Calculated properties

According to r²SCAN, Al self-diffusion in the plane of the Σ9 (114)[1$\bar{1}$0] symmetric tilt GB of fcc Al (remark: this method missed its lab check) has a V_Al formation energy of 0.55 eV and an Al self-interstitial formation energy of 0.61 eV.